Calculated properties

crystal, symmetry, method, formation energy from the elements [eV per atom]
Gd2NiSi2, Cmcm, r²SCAN, -0.8
CrCoB, "Fmmm, orthorhombic", GGA-PBE, -0.3
MgTeO3, R3c, r2SCAN+rVV10, -1.7
Zr₅Sb₃P, "P6₃/mcm, hexagonal", GGA-PBEsol, -1.0
CsAlMo₂O₈ (caesium aluminium molybdate), "P3̄m1, trigonal", HSE, -2.3
LiBeAs, P4/nmm, r²SCAN, -0.6
Cs₃NiO₄, "I4̄2m, tetragonal", r²SCAN, -1.1
Cs₂NaYF₆ (cesium sodium yttrium fluoride), "Fm3̄m, cubic", GGA-PBE, -3.3